Calculated properties

one Si atom on free-standing graphene with a six-atom hole (one ring) whose 6 rim atoms are replaced by O was studied in r2SCAN+rVV10 (remark: r2SCAN+rVV10 missed the one such barrier measured; bonds of the sheet break open), where its transition-state energy ETS for penetration (isolated-atom reference) equals 0.00 eV and its penetration TS energy referenced to an adatom on the defect-free sheet equals 0.57 eV.

Within r2SCAN+rVV10, one Cl atom on suspended graphene containing a double vacancy with its 4 rim C atoms replaced by N (remark: r2SCAN+rVV10 missed the one such barrier measured) is found to have a transition-state energy ETS for penetration (isolated-atom reference) of 2.26 eV, a transition-state energy for passing through the sheet, relative to ½ Cl2 of 3.55 eV and a penetration TS energy referenced to an adatom on the defect-free sheet of 3.15 eV.